First-principles data

SiF4 (C2/c) by r²SCAN → calculated lowest direct band-gap energy E_dir 8.925 eV